{"compound": "dried amorphous SiO₂ surface exposing strained Si sites (free OH density 1.4 nm⁻²)", "system": "reaction [C6H5N]H* + Ru(EtCp)2 → [C6H5N]Ru(EtCp)* + EtCpH (Ru(EtCp)2 = bis(ethylcyclopentadienyl)ruthenium) at a full inhibitor layer of aniline (bound by aniline → C6H6N* + H*; 1.4 per nm²), 1.45 nm² cell, gas at 10 Pa", "method": "transition-state theory on rev-vdW-DF2//r2SCAN+rVV10", "remark": "not checked against measurements; one patch of a glass that a learned potential made; the slab has a lower form; with estimated vibrations", "log10 of the site-normalised net rate (s⁻¹) at 150 °C, parallel reactions not considered": -27.5, "log10 of the site-normalised net rate (s⁻¹) at 250 °C, parallel reactions not considered": -22.9, "log10 of the site-normalised net rate (s⁻¹) at 350 °C, parallel reactions not considered": -19.7}
{"compound": "TiN (100), bare", "system": "reaction C2H5O* → C2H5* + O* at a full inhibitor layer of ethanol (bound by EtOH → C2H5O* + ½ H2; 6.7 per nm²), 1.78 nm² cell", "method": "transition-state theory on rev-vdW-DF2//r2SCAN+rVV10", "remark": "r2SCAN+rVV10 missed its lab check on layers' densities and losses; the products may lie far above their lowest places; with estimated vibrations", "log10 of the reverse rate constant in s⁻¹ at 250 °C": 3.1}
{"compound": "amorphous Al₂O₃ with 7.2 OH per 100 Å² of surface", "system": "reaction O-H* + MoCl5 → O-MoCl4* + HCl at a full inhibitor layer of 1,2-ethanedithiol (bound by ethanedithiol + OH* → C2H5S2* + H2O; 2.7 per nm²), 1.11 nm² cell, gas at 10 Pa", "method": "transition-state theory on HSE06-D3(BJ)//r2SCAN+rVV10", "remark": "not checked against measurements; an unconfirmed saddle; one patch of a glass that a learned potential made; the slab has a lower form; with estimated vibrations", "log10 of the first-order rate constant for reaction of the adsorbed species, in s⁻¹, at 400 °C": -1.7}
{"compound": "bare tungsten(110)", "system": "bis(diethylamino)silane adsorbed on a full inhibitor layer of butanethiol (bound by BuSH → C4H9S* + ½ H2; 6.1 per nm²), less one molecule per cell,, 1.48 nm² cell", "method": "r2SCAN+rVV10", "remark": "the reference layer relaxed to a lower form", "minimum molecule–inhibitor H–H distance [Å]": 2.26, "h(Si) of the precursor above the uppermost heavy atom of the unperturbed layer [Å]": 1.7, "q_Bader of the adsorbed molecule [e]": 0.01}
{"compound": "bare copper(111)", "system": "reaction C8H20NSi* + H2 → SiMe2(nBu)(NMe2) + H* at a full inhibitor layer of butyl(dimethylamino)dimethylsilane (bound by SiMe2(nBu)(NMe2) → SiC8H20N* + ½ H2; 1.3 per nm²), 1.48 nm² cell", "method": "r2SCAN+rVV10", "remark": "this method missed its lab check on layers' densities and losses", "activation barrier from the adsorbed state [eV]": 0.62, "ETS relative to the separated reactants [eV]": 0.53, "max ΔE‡ from a minimum on the path [eV]": 1.13, "reaction energy with the products still adsorbed, referenced to the separated reactants [eV]": -0.92, "net reaction energy with reactants and products at infinite separation [eV]": 0.43, "E_des of the gaseous product [eV]": 1.35}
{"compound": "Si(100)-(2×1):Cl with one Cl per dimer atom", "system": "reaction RuO4 → RuO3* + O* (opening one of the surface's Si-Si bonds, with one of its O inserted into a bond of the surface), 1.18 nm² cell", "method": "r2SCAN+rVV10", "remark": "a structure isn't fully relaxed", "lower limit on the imaginary-mode wavenumber at the TS [1/cm]": 119, "ZPE correction to the transition-state energy, relative to the separated reactants [eV]": 0.02}
{"compound": "clean, unfunctionalized surface of amorphous HfO₂", "system": "reaction [C6H6N]* + Ru(tmm)(CO)3 → [C6H6N]Ru(tmm)(CO)2* + CO (Ru(tmm)(CO)3 = tricarbonyl(trimethylenemethane)ruthenium) at a full inhibitor layer of aniline (bound by aniline → C6H6N* + H*; 1.7 per nm²), less one molecule per cell,, 1.19 nm² cell", "method": "r2SCAN+rVV10", "remark": "not checked against measurements; an unconfirmed saddle; one patch of a glass that a learned potential made; the reference layer relaxed to a lower form", "ETS relative to the separated reactants [eV]": 0.53, "activation barrier from the adsorbed state [eV]": 1.65}
{"compound": "distorted cubic TaN(100), bare", "system": "inhibitor layer of (dimethylamino)trimethylsilane (bound by SiMe3(NMe2) → SiC5H14N* + ½ H2), 1.54 nm² cell", "method": "optB88-vdW//r2SCAN+rVV10", "remark": "r2SCAN+rVV10 missed its lab check on layers' densities and losses; its electronic state is in doubt", "reaction energy per added molecule from 0 to 0.6 per nm² [eV]": -1.85}
{"compound": "bare platinum(111)", "system": "reaction Hf(NMe2)4 → C8H23HfN4* + H* (by C-H scission; Hf(NMe2)4 = tetrakis(dimethylamido)hafnium) at a full inhibitor layer of butylphosphonic acid (bound by BuPO3H2 → PC4H10O3* + ½ H2; 4.8 per nm²), less one molecule per cell,, 1.67 nm² cell, gas at 10 Pa", "method": "transition-state theory on rev-vdW-DF2//r2SCAN+rVV10", "remark": "not checked against measurements; the reference layer relaxed to a lower form; with estimated vibrations", "log10 of the first-order rate constant for reaction of the adsorbed species, in s⁻¹, at 250 °C": -9.8}
{"compound": "bare Ru(0001) versus amorphous Si3N4 with 4.3 F and 4.3 NH per nm²", "system": "initial uptake of (1-ethyl-1,4-cyclohexadiene)(ethylbenzene)ruthenium with no inhibitor, precursor at 10 Pa", "method": "transition-state theory on optB88-vdW//r2SCAN+rVV10 (no better than guessing on published processes)", "remark": "r2SCAN+rVV10 missed its lab check on sticking probabilities; first steps on ideal surfaces, not a film's selectivity; one patch of a glass that a learned potential made; the limits are for a further step that takes 1 s or no time; the slab has a lower form; this approach missed its lab check on selectivity; uptake on Ru(0001) may be too high; uptake on fluorinated Si3N4 is rough", "lower limit of the log₁₀ uptake-rate ratio, Ru(0001) to fluorinated Si₃N₄, at 150 °C": 11.2, "lower limit of the log₁₀ uptake-rate ratio, Ru(0001) to fluorinated Si₃N₄, at 250 °C": 10.2, "lower limit of the log₁₀ uptake-rate ratio, Ru(0001) to fluorinated Si₃N₄, at 350 °C": 9.5, "upper limit of the uptake-rate contrast in decades, Ru(0001) over fluorinated Si₃N₄, at 150 °C": 14.7, "upper limit of the uptake-rate contrast in decades, Ru(0001) over fluorinated Si₃N₄, at 250 °C": 12.8, "upper limit of the uptake-rate contrast in decades, Ru(0001) over fluorinated Si₃N₄, at 350 °C": 11.4}
{"compound": "bare ruthenium(0001)", "system": "reaction Ru(acac)2(CO)2 → Ru(acac)(CO)2* + acac* (Ru(acac)2(CO)2 = bis(acetylacetonato)dicarbonylruthenium) at a full inhibitor layer of butanethiol (bound by BuSH → C4H9S* + ½ H2; 5.7 per nm²), less one molecule per cell,, 1.57 nm² cell", "method": "rev-vdW-DF2//r2SCAN+rVV10", "remark": "not checked against measurements; from a constrained structure, not a true saddle", "ETS relative to the separated reactants [eV]": 4.01, "activation barrier from the adsorbed state [eV]": 4.68, "ETS(inhibited) − ETS(uninhibited), each at its best site [eV]": 6.73}
{"compound": "bare W-terminated WC(0001)", "system": "bis(ethylcyclopentadienyl)ruthenium adsorbed on a full inhibitor layer of (dimethylamino)trimethylsilane (bound by SiMe3(NMe2) → SiC4H12N* + CH3*; 1.1 per nm²), 0.88 nm² cell, gas at 10 Pa", "method": "transition-state theory on rev-vdW-DF2//r2SCAN+rVV10", "remark": "not checked against measurements; crowded by its periodic images; with estimated vibrations", "log10 θ_mol,eq (fractional, non-reactive) at 250 °C": -6.9}
{"compound": "wurtzite ZnO(0001) surface hydroxylated with 5.6 OH/nm² at bridging sites", "system": "reaction O-H* + HfCl4 → O-HfCl3* + HCl at a full inhibitor layer of (dimethylamino)trimethylsilane (bound by SiMe3(NMe2) + H* → SiC3H9* + C2H7N; 2.8 per nm²), less one molecule per cell,, 1.44 nm² cell, gas at 10 Pa", "method": "transition-state theory on r2SCAN+rVV10", "remark": "not checked against measurements; from a constrained structure, not a true saddle; the polar slab has an unscreened field; the products lie above the transition state; with estimated vibrations", "log10 of the site-normalised net rate (s⁻¹) at 150 °C, parallel reactions not considered": -0.8, "log10 of the site-normalised net rate (s⁻¹) at 250 °C, parallel reactions not considered": 2.4, "log10 of the site-normalised net rate (s⁻¹) at 350 °C, parallel reactions not considered": 3.9}
{"compound": "bare molybdenum(110)", "system": "reaction ZnEt2 → ZnEt* + Et* (ZnEt2 = diethylzinc) at a full inhibitor layer of butanethiol (bound by BuSH → C4H9S* + ½ H2; 5.9 per nm²), less one molecule per cell,, 1.54 nm² cell, gas at 10 Pa", "method": "transition-state theory on rev-vdW-DF2//r2SCAN+rVV10", "remark": "not checked against measurements; from a constrained structure, not a true saddle; the product can fall back, so it assumes a further step that takes 1 s; the top may be a constrained point on the way into the layer; with estimated vibrations", "log10 of the site-normalised net rate (s⁻¹) at 150 °C, parallel reactions not considered": -2.4, "log10 of the site-normalised net rate (s⁻¹) at 250 °C, parallel reactions not considered": -2.3, "log10 of the site-normalised net rate (s⁻¹) at 350 °C, parallel reactions not considered": -3.8}